Calculated properties

Crystal  System  Method  Remark  Result
the reaction CH3NH* → CH3* + NH* on Si-terminated PtSi(011) (axes b < a < c)  -  harmonic transition-state theory on optB88-vdW//rev-vdW-DF2  the same calculation in rev-vdW-DF2 missed its lab check on barriers  decadic logarithm of the forward rate coefficient in s⁻¹ at 200 °C -14.8; decadic logarithm of the forward rate coefficient in s⁻¹ at 300 °C -10.0; decadic logarithm of the forward rate coefficient in s⁻¹ at 400 °C -6.6
reaction Si2Cl6* → SiCl2SiCl3* + Cl* on Si-terminated CoSi2(111) precovered with 2.0 Co(Cp) per nm²  1.49 nm² of surface per periodic cell  harmonic transition-state theory on r2SCAN+rVV10//rev-vdW-DF2  the same calculation in rev-vdW-DF2 missed its lab check on clean surfaces' barriers; the barrier may be too low, as DFT didn't follow the whole path  decadic logarithm of the forward rate coefficient in s⁻¹ at 200 °C 1.8; decadic logarithm of the forward rate coefficient in s⁻¹ at 300 °C 3.8; decadic logarithm of the forward rate coefficient in s⁻¹ at 400 °C 5.3; log10 kb (s⁻¹ per site, unit coverages) at 300 °C -10.8; base-10 logarithm of the reaction probability per incident gas molecule at 300 °C, if not blocked by the layer -8.4
reaction Si2H6* → 2 SiH3* on Si-terminated C54-TiSi2(111) precovered with 3.7 N(CH3)2 per nm²  1.36 nm² of surface per periodic cell  harmonic transition-state theory on rev-vdW-DF2  this method missed its lab check on clean surfaces' barriers; an adsorbed state may be short-lived; it may split as it lands; the layer rearranges into a higher form than its reference, and a lower one may exist  decadic logarithm of the forward rate coefficient in s⁻¹ at 200 °C 2.8; decadic logarithm of the forward rate coefficient in s⁻¹ at 300 °C 4.1; decadic logarithm of the forward rate coefficient in s⁻¹ at 400 °C 5.1
reaction Al(iPr-amd)(CH3)2* → Al(iPr-amd)(CH3)* + CH3* on Cu(111)  iPr-amd: N,N'-diisopropylacetamidinate  harmonic transition-state theory on rev-vdW-DF2  this method missed its lab check on barriers  decadic logarithm of the forward rate coefficient in s⁻¹ at 200 °C 3.2; decadic logarithm of the forward rate coefficient in s⁻¹ at 300 °C 4.5; decadic logarithm of the forward rate coefficient in s⁻¹ at 400 °C 5.5; log10 kb (s⁻¹ per site, unit coverages) at 300 °C 4.5; log₁₀ of the surface reaction probability per collision from the gas phase at 300 °C -6.1
HCO(a) → CH(a) + O(a) on the Rh(111) surface with a preadsorbed carbon density of 4.0 atoms/nm²  1.01 nm² of surface per periodic cell  harmonic transition-state theory on rev-vdW-DF2  this method missed its lab check on clean surfaces' barriers; the layer rearranges into a higher form than its reference, and a lower one may exist  decadic logarithm of the forward rate coefficient in s⁻¹ at 200 °C -3.2; decadic logarithm of the forward rate coefficient in s⁻¹ at 300 °C -0.4; decadic logarithm of the forward rate coefficient in s⁻¹ at 400 °C 1.6; log10 kb (s⁻¹ per site, unit coverages) at 300 °C -0.4
the reaction cyclo[C(CHCH)CH(O)CHCHCHCH]* → cyclo[C(CHC)CH(O)CHCHCHCH]* + H* on Ru(10-11)  -  harmonic transition-state theory on RPBE//rev-vdW-DF2  -  decadic logarithm of the forward rate coefficient in s⁻¹ at 200 °C 9.5; decadic logarithm of the forward rate coefficient in s⁻¹ at 300 °C 10.2; decadic logarithm of the forward rate coefficient in s⁻¹ at 400 °C 10.7; log10 kb (s⁻¹ per site, unit coverages) at 300 °C 5.7
reaction Mo(N(CH3)2)4* → Mo(N(CH3)2)3* + N(CH3)2* on Mo(110) precovered with 3.4 C2H5 per nm²  1.75 nm² of surface per periodic cell  harmonic transition-state theory on rev-vdW-DF2  this method missed its lab check on clean surfaces' barriers; may be too fast, as any rise to the separated fragments isn't counted  decadic logarithm of the forward rate coefficient in s⁻¹ at 200 °C 8.7; decadic logarithm of the forward rate coefficient in s⁻¹ at 300 °C 9.5; decadic logarithm of the forward rate coefficient in s⁻¹ at 400 °C 10.1; base-10 logarithm of the reaction probability per incident gas molecule at 300 °C, if not blocked by the layer 0.0
HCHO* → CH2* + O* step on ruthenium/silicon-terminated CsCl-type RuSi(110)  -  harmonic transition-state theory on optB88-vdW//rev-vdW-DF2  the same calculation in rev-vdW-DF2 missed its lab check on barriers  decadic logarithm of the forward rate coefficient in s⁻¹ at 200 °C 2.9; decadic logarithm of the forward rate coefficient in s⁻¹ at 300 °C 4.7; decadic logarithm of the forward rate coefficient in s⁻¹ at 400 °C 5.9; log10 kb (s⁻¹ per site, unit coverages) at 300 °C 2.3; log₁₀ of the surface reaction probability per collision from the gas phase at 300 °C -4.0
reaction CCHCHCHC* → CHCHCHC* + C* on Si-terminated ZrSi2(021) (axes c < a < b)  -  harmonic transition-state theory on r2SCAN+rVV10//rev-vdW-DF2  the same calculation in rev-vdW-DF2 missed its lab check on barriers  decadic logarithm of the forward rate coefficient in s⁻¹ at 200 °C 3.0; decadic logarithm of the forward rate coefficient in s⁻¹ at 300 °C 4.6; decadic logarithm of the forward rate coefficient in s⁻¹ at 400 °C 5.8; log10 kb (s⁻¹ per site, unit coverages) at 300 °C -0.4
the reaction MoF4* → MoF3* + F* on Mo/Si-terminated tetragonal MoSi2(110)  -  harmonic transition-state theory on optB88-vdW//rev-vdW-DF2  the same calculation in rev-vdW-DF2 missed its lab check on barriers  decadic logarithm of the forward rate coefficient in s⁻¹ at 200 °C 4.0; decadic logarithm of the forward rate coefficient in s⁻¹ at 300 °C 5.5; decadic logarithm of the forward rate coefficient in s⁻¹ at 400 °C 6.6; log10 kb (s⁻¹ per site, unit coverages) at 300 °C 6.0
the reaction AlClF2* → AlClF* + F* on Al/Rh-terminated RhAl(110)  -  harmonic transition-state theory on RPBE//rev-vdW-DF2  -  decadic logarithm of the forward rate coefficient in s⁻¹ at 200 °C 7.9; decadic logarithm of the forward rate coefficient in s⁻¹ at 300 °C 8.8; decadic logarithm of the forward rate coefficient in s⁻¹ at 400 °C 9.4; log10 kb (s⁻¹ per site, unit coverages) at 300 °C 11.1; log₁₀ of the surface reaction probability per collision from the gas phase at 300 °C 0.0
CH3NH2(ads) → CH2NH2(ads) + H(ads) on IrAl(110) with mixed Al/Ir termination  -  harmonic transition-state theory on rev-vdW-DF2  this method missed its lab check on barriers  decadic logarithm of the forward rate coefficient in s⁻¹ at 200 °C 4.6; decadic logarithm of the forward rate coefficient in s⁻¹ at 300 °C 5.9; decadic logarithm of the forward rate coefficient in s⁻¹ at 400 °C 6.9; log10 kb (s⁻¹ per site, unit coverages) at 300 °C 3.3; log₁₀ of the surface reaction probability per collision from the gas phase at 300 °C -1.7
the reaction SiCl3I* → SiCl3* + I* on Si-terminated TaSi2(10-12)  -  harmonic transition-state theory on r2SCAN+rVV10//rev-vdW-DF2  the same calculation in rev-vdW-DF2 missed its lab check on barriers  decadic logarithm of the forward rate coefficient in s⁻¹ at 200 °C 9.3; decadic logarithm of the forward rate coefficient in s⁻¹ at 300 °C 9.9; decadic logarithm of the forward rate coefficient in s⁻¹ at 400 °C 10.3; log₁₀ of the surface reaction probability per collision from the gas phase at 300 °C -2.9
reaction hfac* → CF3CCHC(CF3)O* + O* on Al-terminated θ-CuAl2(001)  hfac: hexafluoroacetylacetonate  harmonic transition-state theory on r2SCAN+rVV10//rev-vdW-DF2  the same calculation in rev-vdW-DF2 missed its lab check on barriers; the surface itself rearranges  decadic logarithm of the forward rate coefficient in s⁻¹ at 200 °C 10.7; decadic logarithm of the forward rate coefficient in s⁻¹ at 300 °C 11.2; decadic logarithm of the forward rate coefficient in s⁻¹ at 400 °C 11.5; log10 kb (s⁻¹ per site, unit coverages) at 300 °C -2.1
elementary step AlH(CH3)2F* + RuF4* → Ru(CH3)F4* + AlH(CH3)F* on Al-terminated RuAl(100)  -  harmonic transition-state theory on optB88-vdW//rev-vdW-DF2  the same calculation in rev-vdW-DF2 missed its lab check on barriers; the barrier may be too low, as DFT didn't follow the whole path  log10(kf/s⁻¹) at 200 °C, per site at unit coverages -2.1; log10(kf/s⁻¹) at 300 °C, per site at unit coverages 0.5; log10(kf/s⁻¹) at 400 °C, per site at unit coverages 2.3; log10 kb (s⁻¹ per site, unit coverages) at 300 °C 2.3
reaction Ir(EtCp)(chd)* → Ir(cyclo[C(CHCH3)CHCHCHCH])(chd)* + H* on Ir(111) precovered with 5.0 O per nm²  1.61 nm² cell, chd: 1,3-cyclohexadiene  harmonic transition-state theory on optB88-vdW//rev-vdW-DF2  the same calculation in rev-vdW-DF2 missed its lab check on clean surfaces' barriers; an adsorbed state may be short-lived; may be too fast, as any rise to the separated fragments isn't counted  decadic logarithm of the forward rate coefficient in s⁻¹ at 200 °C 5.5; decadic logarithm of the forward rate coefficient in s⁻¹ at 300 °C 6.8; decadic logarithm of the forward rate coefficient in s⁻¹ at 400 °C 7.7
the reaction SiH3SiH2* → SiH3* + SiH2* on Co/Si-terminated CoSi(100) precovered with 12.8 Si per nm²  1.17 nm² cell  harmonic transition-state theory on RPBE//rev-vdW-DF2  -  decadic logarithm of the forward rate coefficient in s⁻¹ at 200 °C 0.1; decadic logarithm of the forward rate coefficient in s⁻¹ at 300 °C 2.2; decadic logarithm of the forward rate coefficient in s⁻¹ at 400 °C 3.6; log10 kb (s⁻¹ per site, unit coverages) at 300 °C 0.6
SiFCH3(ads) → SiCH3(ads) + F(ads) on NiSi(111) with mixed Ni/Si termination  -  harmonic transition-state theory on rev-vdW-DF2  this method missed its lab check on barriers  decadic logarithm of the forward rate coefficient in s⁻¹ at 200 °C 7.5; decadic logarithm of the forward rate coefficient in s⁻¹ at 300 °C 8.4; decadic logarithm of the forward rate coefficient in s⁻¹ at 400 °C 9.0; log10 kb (s⁻¹ per site, unit coverages) at 300 °C 1.1
Ni(CH2CHCH2)2* + H* -> Ni(CH2CHCH2)* + CH3CHCH2* on Al/Ni-terminated NiAl (110)  -  harmonic transition-state theory on rev-vdW-DF2  this method missed its lab check on barriers  log10(kf/s⁻¹) at 200 °C, per site at unit coverages 7.1; log10(kf/s⁻¹) at 300 °C, per site at unit coverages 8.4; log10(kf/s⁻¹) at 400 °C, per site at unit coverages 9.3; log10 kb (s⁻¹ per site, unit coverages) at 300 °C 2.5
the reaction Ti(CH3CH(CH3)O)* → Ti(CH3C(CH3)O)* + H* on N/Ti-terminated TiN(100)  -  harmonic transition-state theory on r2SCAN+rVV10//rev-vdW-DF2  the same calculation in rev-vdW-DF2 missed its lab check on barriers; the barrier may be too low, as DFT didn't follow the whole path  decadic logarithm of the forward rate coefficient in s⁻¹ at 200 °C 4.7; decadic logarithm of the forward rate coefficient in s⁻¹ at 300 °C 6.3; decadic logarithm of the forward rate coefficient in s⁻¹ at 400 °C 7.4; log10 kb (s⁻¹ per site, unit coverages) at 300 °C 13.1
reaction CH3CN* + O* → CH2CN* + OH* on the Ni(111) surface  -  harmonic transition-state theory on RPBE//rev-vdW-DF2  -  log10(kf/s⁻¹) at 200 °C, per site at unit coverages -0.3; log10(kf/s⁻¹) at 300 °C, per site at unit coverages 2.0; log10(kf/s⁻¹) at 400 °C, per site at unit coverages 3.6; log10 kb (s⁻¹ per site, unit coverages) at 300 °C 7.4
chlorine transfer from adsorbed SiClI to the Si-terminated TiSi(210) surface (b < c < a setting) to form adsorbed SiI  -  harmonic transition-state theory on rev-vdW-DF2  this method missed its lab check on barriers  decadic logarithm of the forward rate coefficient in s⁻¹ at 200 °C 10.8; decadic logarithm of the forward rate coefficient in s⁻¹ at 300 °C 11.2; decadic logarithm of the forward rate coefficient in s⁻¹ at 400 °C 11.4; log10 kb (s⁻¹ per site, unit coverages) at 300 °C 11.3
C6* (chain) → 2 CCC* on Si-terminated Mo3Si(110)  chain-C6: a chain of bare carbon atoms  harmonic transition-state theory on rev-vdW-DF2  this method missed its lab check on barriers; a much lower path may exist  decadic logarithm of the forward rate coefficient in s⁻¹ at 200 °C -8.5; decadic logarithm of the forward rate coefficient in s⁻¹ at 300 °C -4.5; decadic logarithm of the forward rate coefficient in s⁻¹ at 400 °C -1.7; log10 kb (s⁻¹ per site, unit coverages) at 300 °C 2.1
Al(C2H5)3I* → Al(C2H5)2I* + C2H5* on Al-terminated Al3Ta(110)  -  harmonic transition-state theory on rev-vdW-DF2  this method missed its lab check on barriers; the saddle is mainly another motion than the bond's breaking  decadic logarithm of the forward rate coefficient in s⁻¹ at 200 °C 8.4; decadic logarithm of the forward rate coefficient in s⁻¹ at 300 °C 9.2; decadic logarithm of the forward rate coefficient in s⁻¹ at 400 °C 9.7; log10 kb (s⁻¹ per site, unit coverages) at 300 °C 4.0